We ran r²SCAN on the (102) surface of Os2TiAl [P4/mmm] and found that its electron work function is 4.74 eV.